LiFeIr3Al (space group P-6) by DFT-r2SCAN => largest atomic moment 3.24 μB, magnetisation 0.57 T, size of the spin polarisation at Fermi level 32 %, lead of parallel spins over the best other order 24 meV per magnetic atom